| compound | space group | theory | remark | energy of mixing from AgSbF6 and AgSbH6 in the Fm-3m structure [meV/atom] |
|---|---|---|---|---|
| AgSbHF5 | I4mm | PBEsol | doubtful: the cell and its end members may not have kept one structure | -31.89 |